DFT results

| Formula | Space group | System | Theory | Remark | Result | experiment |
|---|---|---|---|---|---|---|
| orthorhombic Ti-W compound TiW₇ | Cmmm | - | r²SCAN | - | V/N 15.9 Å3/atom | - |
| monoclinic niobium titanium oxide (NbTiO₄) | Cm | - | PW91 | doubtful | DOS near EF (about ±0.4 eV) 0.394 states/eV per atom | - |
| rock-salt TiN | Fm3̄m | (001) surface plane, 10.6-Å-thick slab | SevenNet-l3i5 (machine-learned potential) | - | surface energy γ 1.68 J/m² | - |
| 1T-SnSe₂ | P3̄m1 | 2D slab, 1-layer slab | LDA | - | E_vac − E_CBM 5.44 eV | SnSe2 (P-3m1): electron affinity = 5.18 eV (n-type) |
| Heusler Co₂FeGe | Fm3̄m | neutral Co on the Ge site (Co_Ge), 32-atom supercell, referenced to the pure elements | GGA-PBEsol | - | formation energy 0.56 eV | - |
| tetragonal FeCu₂GeS₄ | I4̄2m | Al replacing Ge (Al_Ge), 1/4 substitution | GGA-PBE | not the ground state | substitution energy E_sub -1.77 eV | - |
| orthorhombic Ti₂SnZrBa₄O₁₂ | Pmm2 | - | PBE0 | doubtful: it includes the strain energy of another functional's geometry | Ba₂SnTiO₆–Ba₂ZrTiO₆ mixing energy (Amm2 endmembers as reference) -8.947 meV per atom | - |
| trigonal PbBrI | P3m1 | 2D slab, 1-layer slab | PW91 | - | computed minimum direct band gap 3.052 eV | - |